Computed values

| Compound | Space group | Method | Remark | Harmonic mean of the directional hole effective masses [m₀] |
|---|---|---|---|---|
| Al₂GeSiO₇ | Cm | PBE | doubtful | 1.944 |